| formula | symmetry | case | functional | remark | result |
|---|---|---|---|---|---|
| SeS (selenium monosulfide) | P2 | neutral missing Se atom (v_Se) (next to 2 S), Se-rich environment, 24 atoms per supercell | MACE-MPA-0+D3(BJ) (machine-learned potential) | doubtful: it relaxed to a cell whose proportions differ from the given one's by over 8% | formation energy 0.9 eV |
| ordered Ge0.25Si0.75 | P3m1 | Sb-on-Ge substitution (Sb_Ge) (site 3 of 3), 1 in every 9 substituted | r²SCAN | - | lattice constant a 3.884 Å; lattice constant c 19.27 Å; mean distance from the doped site to its 4 nearest neighbours 2.581 Å; change in volume per atom 1.433 % |